First-principles data

crystal  space group  method  theoretical density [g/cm3]  formation energy with respect to competing phases [meV atom⁻¹]  cohesive energy [eV/atom]  total density of states (TDOS) at E_F [per eV per atom]
C₂LiMgO₃TaTi₂  P2₁/m, no. 11  DFT-r2SCAN  6.31  51  6.49  0.14